Calculated properties

cubic Ti8N7 in No. 225 by DFT-LDA => repulsion by spin fluctuations μₛ 0.23